First-principles data

## tetragonal K₂PtCl₆ (I4/m, #87)
r2SCAN+rVV10 results
mean electron mass: 0.69 m_e

## hexagonal La₃CuGeS₇ (P6₃, #173)
r2SCAN meta-GGA results
mean electron mass: 1.00 m_e

## monoclinic (H₃O)UVO₆ (P2₁/c, #14)
r2SCAN+rVV10 results
mean electron mass: 5.60 m_e

## monoclinic C₆H₈O₂ (C2/m, #12)
r2SCAN+rVV10 results
mean electron mass: 1.10 m_e

## orthorhombic Fr₂P₂S₆ (Immm, #71)
r2SCAN+rVV10 results
mean electron mass: 1.50 m_e

## monoclinic NaMnVSe₃ (P2₁/m, #11)
r2SCAN meta-GGA results
mean electron mass: 3.30 m_e

## orthorhombic TlNiTcF₆ (Imma, #74)
r2SCAN+U results
mean electron mass: 7.00 m_e

## orthorhombic KGa₂Cl₇ (Pna2₁, #33)
r2SCAN+rVV10 results
mean electron mass: 0.64 m_e

## orthorhombic RbPrHgSe₃ (Cmcm, #63)
r2SCAN+rVV10 results
mean electron mass: 0.26 m_e

## tetragonal NaAgGaF₆ (P4₂nm, #102)
r2SCAN meta-GGA results
mean electron mass: 18.00 m_e

## cubic Ag₃Ge₅P₆ (I4̄3m, #217)
r2SCAN meta-GGA results
mean electron mass: 0.23 m_e

## rhombohedral Sr₃LaRhO₆ (R3̄c, #167)
r2SCAN meta-GGA results
mean electron mass: 4.00 m_e

## orthorhombic Eu₃SbO₇ (Cmcm, #63)
r2SCAN meta-GGA results
mean electron mass: 15.00 m_e

## monoclinic Rb(O₂)₃ (C2/c, #15)
r2SCAN meta-GGA results
mean electron mass: 2.10 m_e

## ScAl2F9 (P-3m1)
r2SCAN meta-GGA results
mean electron mass: 29.00 m_e

## K2UMoO6 (I4/mmm)
r2SCAN+U results
mean electron mass: 1.90 m_e

## rhombohedral ordered Cs₀.₅Rb₀.₅BH₄ (R3̄m, #166)
r2SCAN meta-GGA results
mean electron mass: 0.62 m_e

## monoclinic ordered Na₀.₅Li₀.₅Al₂SiO₆H (C2, #5)
r2SCAN meta-GGA results
mean electron mass: 0.47 m_e

## monoclinic SrZnTeO₅ (C2/c, #15)
r2SCAN meta-GGA results
mean electron mass: 0.37 m_e

## triclinic C₁₀H₁₀O₄ (P1̄, #2)
r2SCAN+rVV10 results
mean electron mass: 10.00 m_e

## monoclinic C₂₂H₂₇Cl₂NPb (C2, #5)
r2SCAN+rVV10 results
mean electron mass: 3.60 m_e

## tetragonal WOBr₄ (I4, #79)
r2SCAN+rVV10 results
mean electron mass: 1.30 m_e

## orthorhombic Ba₂ThO₄ (Pbam, #55)
r2SCAN meta-GGA results
mean electron mass: 0.73 m_e

## monoclinic GaCrTe₃ (P2₁/m, #11)
r2SCAN+rVV10 results
mean electron mass: 1.60 m_e

## orthorhombic Sr(N₃)₂ (Fddd, #70)
r2SCAN meta-GGA results
mean electron mass: 0.85 m_e

## rhombohedral MoTeS (R3m, #160)
r2SCAN+rVV10 results
mean electron mass: 0.63 m_e

## NbVS4 (Cmm2)
r2SCAN+rVV10 results
mean electron mass: 3.00 m_e

## rhombohedral SrZnAsCl (R3̄m, #166)
r2SCAN+rVV10 results
mean electron mass: 0.15 m_e

## monoclinic C₈H₁₆CaO₉P₂ (C2/c, #15)
r2SCAN+rVV10 results
mean electron mass: 2.00 m_e

## Ho(OH)S (P21/m)
r2SCAN meta-GGA results
mean electron mass: 1.10 m_e

## trigonal LiMgMoCl₆ (P3̄1c, #163)
r2SCAN+U results
mean electron mass: 11.00 m_e

## monoclinic C₁₂N₂F₁₀ (C2/c, #15)
r2SCAN+rVV10 results
mean electron mass: 2.30 m_e